formula, symmetry, theory, calculated largest energy gap near the Fermi level [eV], calculated gap between the highest occupied and lowest unoccupied levels [eV]
LaScTl₂Se₄, P2/m, LDA, 0.713, 0.713